Calculated properties

1. Si(111) with one F on each top Si atom, etch step (*Si)3Si• + XeF2(g) → (*Si)3SiF + XeF(g) (the dangling bond taking F from XeF2), 1.15 nm² cell: HSE06-D3(BJ)//r²SCAN+rVV10 with a CCSD(T) cluster correction (remark: this method missed its lab check on barriers; no saddle was found; semilocal DFT tends to lower or remove radicals' barriers; the barrier from the intact adsorbed state is unknown) max_(i<j) (Ej − Ei) along the reaction path, including desorption 0.11 eV
2. isolated neutral Ti–Sr diatomic system, lowest electronic state found, relative to the separate atoms: scalar-relativistic CCSD(T) (remark: not checked against measurements; less sure, as one determinant describes the pair poorly) interaction energy ΔE_int at 2.2 Å 2.176 eV, interaction energy ΔE_int at 2.4 Å 1.520 eV
3. initially bare cubic TaN(100), after replacing 1.3 N per nm² by 3 F each, 0.77 nm² cell: r²SCAN+rVV10 (remark: from a provisional projection; r2SCAN+rVV10's magnetism here may be an artefact; the starting surface has a lower form) ⟨ICOHP⟩ of F–Ta bonds, added F bound to 1 Ta -6.62 eV, mean fluorine–tantalum bond order (ICOBI) for added fluorine bound to 1 Ta 0.74
4. encounter complex in the gas-phase protolytic reaction of GaF₃ with N₂H₄ yielding Ga(NH₂NH)F₂ and HF, singlet: PBE0-D3(BJ)//ωB97X-D3(BJ) (remark: not checked against measurements) ΔH_298 with respect to the isolated reactants -161.0 kJ mol⁻¹
5. SiH₂Br(a) → SiHBr(a) + H(a) step on the C49-TiSi₂(021) slab terminated by Si (bulk cell with a < c < b): RPBE//rev-vdW-DF2 (remark: not checked against measurements) ΔE_rxn (species adsorbed separately) -0.21 eV
6. β-Si₃N₄(0001) functionalized with NH₂ at 6.0/nm² and NH at 6.0/nm², band of the antisymmetric N-H stretch of weakly hydrogen-bonded NH2 bonded to Si (7 modes per cell) at the reacting site before the step N-H* + MoCl5 → N-MoCl4* + HCl, 1.5 nm² cell: r²SCAN+rVV10 (remark: not checked against measurements) IR band intensity per simulation cell (electric field along the surface normal) 26 km/mol
7. monoclinic (P21/c) HfO2 with uncompensated vacancies on 1.56% of the O sites, clamped to the polar phase's (001) plane at -2% biaxial strain, in its own lowest orientation, Hf32O63 cell: r²SCAN+rVV10 mass density 10.508 g/cm3, effective polar phonon wavenumber 367 cm-1
8. Co(0001) (clean surface), ordered monolayer of the carboxylic acid C12H24O2 (R-COOH → RCOO* + ½ H2, R = undecyl), 5.44 molecules per nm², 2 per cell: BEEF-vdW on rev-vdW-DF2 geometries (remark: this kind of calculation missed its lab check; such changes were mostly too negative) change in work function after coating (Δφ) -1.40 eV
9. single Ru adatom on Cu(100) with Si in a quarter of its top layer: PBEsol (remark: not checked against measurements; the adatom is metastable, as it's lower once it enters or rearranges the surface; functionals disagree on its spin; the added element's arrangement is assumed) ΔE_hop, easy direction 1.633 eV, barrier for replacement of a surface-layer atom by the adatom (exchange process) 0.124 eV
10. Mo1 Si2 (I4/mmm, no. 139), Na diffusion via vacancies, on Si's site, paired with a vacancy of Si: optB86b-vdW on r²SCAN geometries (remark: not checked against measurements; may not be converged with the cell's size) solute–vacancy binding energy (positive = attractive) -0.05 eV
11. gas-phase reaction MoOF4 + SiH(NH2)3 → MoH(OSi(NH2)3)F4, second reactant: a molecular model of a hydride on nitride; surface modeled: silicon nitride: transition-state theory with Eckart tunneling on ωB97M-V//ωB97X-D3(BJ) (remark: not checked against measurements; another of the model's groups binds in the highest saddle, which may lie too low) log₁₀[k∞(100 °C)/(cm³ molec⁻¹ s⁻¹)] -26.0, log₁₀[k∞(200 °C)/(cm³ molec⁻¹ s⁻¹)] -23.9, log₁₀[k∞(300 °C)/(cm³ molec⁻¹ s⁻¹)] -22.5, log₁₀[k∞(400 °C)/(cm³ molec⁻¹ s⁻¹)] -21.5
12. SiMe3Cl adsorbed on amorphous Al2O3 with 7.2 OH per nm², coverage 0.90 per nm², intact: r²SCAN+rVV10 (remark: one small patch, and a learned potential made the glass; the surface is metastable, as it has a lower form; at best metastable, as a reacted form is lower in r2SCAN+rVV10) substrate deformation energy E_def,sub 0.09 eV, adsorbate preparation energy 0.03 eV, interaction energy of the deformed adsorbate and surface -0.83 eV, nonlocal vdW term of the adsorption energy -0.41 eV
13. wurtzite AlN with In on 16.7% of the cation sites, (0001) film at -1% biaxial strain, one quasi-random Al40In8N48 cell, single domain: r2SCAN (remark: not checked against measurements) e33 1.16 C m⁻², e31 -0.64 C m⁻², e15 -0.41 C m⁻², thin-film piezoelectric stress constant e31,f (clamped) -0.96 C m⁻²
14. Cu adatom on Al/Cu-terminated D513 Cu2Al3(10-10), ideal cut, lowest-energy termination: r²SCAN + transition-state theory with r²SCAN vibrations (remark: this method missed its lab check on pure metals' adatoms; its lowest form is Cu on Al's site plus Al adatom; a lower form of the defect may exist; this ideal face wouldn't be stable in equilibrium) log10 of the in-plane defect diffusivity perpendicular to [010] in cm²/s at 300 °C -9.5, log₁₀ δD (surface mass transport, cm³/s, 100 °C, across [010], stoichiometric) -26.0, log₁₀ δD (surface mass transport, cm³/s, 300 °C, across [010], stoichiometric) -20.5, log₁₀ δD (surface mass transport, cm³/s, 400 °C, across [010], stoichiometric) -19.0
15. amorphous ternary oxide containing gallium and zinc in a mole ratio of 5 to 1, O atom (bonded to 3 Ga; 3.74 Å from the defect) at interstitial H (charge -1; as a hydroxyl; nearest metals Ga at 2.4 Å, Ga at 2.6 Å, Ga at 2.6 Å, Ga at 2.8 Å and Zn at 2.8 Å): r2SCAN (remark: such values missed their lab check; a learned potential made the glass; it may ionize in a larger cell; metals trap two of the electrons, and in HSE06 such forms are almost never as stable as charge +1; includes a lasting rearrangement of the glass) electric quadrupole coupling constant C_Q of the O-17 nucleus 6.28 MHz, ηQ 0.09
16. AlHCl₂* on Al-terminated RuAl(100): detailed balance with unit sticking on optB88-vdW//rev-vdW-DF2 (remark: the same calculation in rev-vdW-DF2 missed its lab check on binding energies) lg(k_des/s⁻¹) at T = 200 °C -8.5, lg(k_des/s⁻¹) at T = 300 °C -4.0, lg(k_des/s⁻¹) at T = 400 °C -0.9
17. m-HfO₂, complex formed by an interstitial H atom and a Hf vacancy, in its lowest form at each charge: HSE06 (remark: not checked against measurements) relaxation volume ΔV_rel of the -1 charge state, Fermi energy at the valence band edge 1.1 Å³, charge-state -1 relaxation volume, Fermi level pinned to the conduction band edge 1.0 Å³, strain derivative of the defect formation energy, dE_f/dε, for biaxial tension in the (001) plane, q = -1, EF at the VBM -50 meV/%, strain derivative of the defect formation energy under uniaxial tension along [100], charge state -1, Fermi level at the VBM -62 meV/%
18. the gas-phase ligand exchange SnCl4 + AlI3 → SnCl3I + AlClI2: PW6B95-D3(BJ)//ωB97X-D3(BJ) (remark: not checked against measurements) molar reaction enthalpy ΔrH at T = 298 K -33.2 kJ mol⁻¹
19. product complex of the gas-phase ligand exchange Pt(acac)2 + BH3 → PtH(acac) + BH2OC(CH3)(CHC(CH3)(O)), singlet; acac: acetylacetonate: ωB97X-D3(BJ) distance between the B and O atoms that become bonded in the reaction 1.48 Å, boron-oxygen bond order from Mayer analysis for the bond that the reaction forms 1.81
20. gas-phase reaction ZrCp2Me2 + HF → ZrCpMe2F + CpH: transition-state theory on CCSD(T)//PBE0-D3(BJ) (remark: not checked against measurements; the barrier from the reactants' complex may be much higher) log10(k_obs/s⁻¹) under pseudo-first-order conditions, 100 Pa co-reactant, 200 °C -5.7, log10(k_obs/s⁻¹) under pseudo-first-order conditions, 100 Pa co-reactant, 300 °C -4.2, log10(k_obs/s⁻¹) under pseudo-first-order conditions, 100 Pa co-reactant, 400 °C -3.1
21. tetragonal P42/nmc HfO₂ with Gd substituting 6.25% of the cation sites and charge-compensating vacancies on 1.56% of the O sites, clamped to the polar phase's (001) plane at +1% biaxial strain, in its own lowest orientation, one quasi-random Hf30Gd2O63 cell: r²SCAN+rVV10 (remark: the tetragonal cell is distorted, and is tetragonal only on average) mass density 10.061 g/cm3, effective polar phonon wavenumber 332 cm-1
22. Ru2Si (Pnma), interstitial O: r²SCAN + defect scattering theory (remark: not checked against measurements) average residual resistivity per at.% over crystal directions, dilute limit 35.1 μΩ cm per at.%, dilute-limit defect resistivity per at.% for current along a 48.9 μΩ cm per at.%, specific residual resistivity along the b axis (dilute limit) 18.6 μΩ cm per at.%, c-axis residual resistivity per atomic percent in the dilute limit 37.6 μΩ cm per at.%
23. the reaction CH3NH* → CH3N* + H* on Al/Ir-terminated IrAl(110): harmonic transition-state theory on RPBE//rev-vdW-DF2 log10 of the forward rate constant in s⁻¹ at 200 °C 5.4, log10 of the forward rate constant in s⁻¹ at 300 °C 6.9, log10 of the forward rate constant in s⁻¹ at 400 °C 7.9, log10 of the reverse reaction rate per site in s⁻¹ at unit coverages and 300 °C 3.7
24. amorphous In-Ga-Zn-O (In:Ga:Zn = 3:1:2), O atom (bonded to 1 Ga and 3 Zn; 3.47 Å from the defect) at an O vacancy holding two H (charge 0; as two H on metals; the missing O was bonded to 2 In, 1 Ga and 1 Zn; nearest metals In at 2.1 Å, In at 2.1 Å, Ga at 2.3 Å, Zn at 2.8 Å and Ga at 3.3 Å): LAK on r²SCAN geometries (remark: such values missed their lab check; a learned potential made the glass; includes a lasting rearrangement of the glass) electric quadrupole coupling constant C_Q of the O-17 nucleus -2.56 MHz
25. Mn on Mo's site beside a vacancy of Se in free-standing monolayer 2H-MoSe2: dielectric-dependent range-separated hybrid r²SCAN (remark: such values missed their lab check) (+1/0) level relative to the valence band maximum 0.51 eV, donor ionization energy (+1/0) 1.93 eV, CTL (+1/0) w.r.t. vacuum -5.48 eV, acceptor ionization energy (0/−1) 1.53 eV, (0/−1) level's depth below the conduction band minimum 0.90 eV, CTL (0/-1) w.r.t. vacuum -4.45 eV
26. amorphous In-Ga-Zn-O (In:Ga:Zn = 2:1:1), O atom (of a hydroxyl; neighbours Ga at 1.98 Å (which has 4 O), Zn at 2.26 Å (5 O), In at 2.28 Å (6 O); H at 1.016 Å; 1.02 Å from the defect) at interstitial H (charge +1; as a hydroxyl; nearest metals Ga at 2.3 Å, Zn at 2.5 Å, In at 2.7 Å, Ga at 2.7 Å and Zn at 2.8 Å): LAK on r²SCAN geometries (remark: such values missed their lab check; a learned potential made the glass) electric quadrupole coupling constant C_Q of the O-17 nucleus 4.53 MHz, ηQ 0.70
27. alpha-quartz SiO2 (P3221), interstitial Pt, charge 0: r2SCAN O Bader charge (one atom, 2.0 Å from the defect center) -1.44 e, O Bader charge (one atom, 2.1 Å from the defect center) -1.53 e, Si Bader charge (one atom, 2.3 Å from the defect center) 3.14 e, Si Bader charge (one atom, 2.7 Å from the defect center) 3.22 e, O Bader charge (mean of 2 atoms, 2.9 Å from defect centre) -1.62 e, O Bader charge (mean of 2 atoms, 3.0 Å from defect centre) -1.62 e
28. amorphous InGaZnO4, In atom (bonded to 4 O; 2.97 Å from the defect) at an O vacancy holding two H (charge +2; as one H on metal and a hydroxyl; the missing O was bonded to 3 In and 1 Zn; nearest metals Zn at 1.7 Å, In at 2.2 Å, In at 2.3 Å, In at 2.5 Å and Zn at 3.0 Å): HSE06 on r²SCAN geometries (remark: such values missed their lab check, which had only other elements; a learned potential made the glass) ¹¹⁵In NQCC (C_Q) 289 MHz
29. rutile TiO₂ codoped with 1 Mg_Ti and 2 Ta_Ti per 16 f.u., lowest arrangement found, stress-free, space group Cm: PBEsol (remark: not checked against measurements; the rutile cell can't hold a distortion that may lower it) lowest optical phonon frequency at q = 0 (48-atom cell, no non-analytic correction) 58 cm-1, highest zone-centre optical phonon frequency in the 48-atom cell without LO-TO splitting 848 cm-1
30. gas-phase dissociative electron attachment e⁻ + (SiMeCl2)2 → CH3SiCl2SiCl2CH2⁻ + H, parent molecule: 1,1,2,2-tetrachloro-1,2-dimethyldisilane: r²SCAN-D4//ωB97X-D3(BJ) (remark: not checked against measurements) thermodynamic threshold energy at 0 K 2.01 eV
31. adsorbate-free Mo (110) facet, C atom (bonded to H, 2 C and Mo, and to Mo of the surface; C-C 1.43 to 1.48 Å, C-Mo 2.24 Å, C-surface Mo 2.32 Å) of intact adsorbed Mo(C6H6)2, coverage 0.89 per nm²: PBEsol ΔSCF on r²SCAN+rVV10 geometries (remark: its lab check passed, but had no case like this; partly dissociated, with a bond stretched by over 18%; at best metastable, as a reacted form is lower) binding energy of the C 1s photoemission line (zero at the Fermi level, calibrated using one measured line) 284.81 eV
32. hexagonal Laves phase ReBe₂, averaged over orientations, single crystal with fully diffuse surfaces: RPBE + a Boltzmann size-effect model (remark: not checked against measurements; its bulk resistivity comes from a calculation that missed its lab check) electrical resistivity at T = 295 K for a square cross-section interconnect line with 5 nm width 37.1 μΩ-cm, electrical resistivity at T = 295 K for a square cross-section interconnect line with 10 nm width 26.9 μΩ-cm, electrical resistivity at T = 295 K for a square cross-section interconnect line with 20 nm width 21.8 μΩ-cm, electrical resistivity at T = 295 K for a square cross-section interconnect line with 50 nm width 19.0 μΩ-cm